| formula | case | method | remark | result |
|---|---|---|---|---|
| bare Co(0001) | surface Co atom (bonded to H and 9 Co; level with the adsorbate-free surface's top heavy atom; one of 2 alike) beside reacted MeSH (split into CH3S (on Co) and H (on Co)), coverage 1.19 per nm² | r2SCAN+rVV10 | other products may be lower | bond length Co-H 1.75 Å; shortest bond length Co-Co 2.41 Å; longest bond length Co-Co 2.47 Å |
| CoSi2(111) (bare, Si-Co-Si termination) | surface Co atom (bonded to H and 7 Si; 0.5 Å below the adsorbate-free surface's top heavy atom; one of 2 alike) beside reacted trisilylamine (split into H7NSi3 (on Co and Si), H (on Co) and H (on Co and Si)), adsorbate coverage of 0.91 per nm² | r2SCAN+rVV10 | other products may be lower | bond length Co-H 1.60 Å; shortest bond length Co-Si 2.24 Å; longest bond length Co-Si 2.40 Å |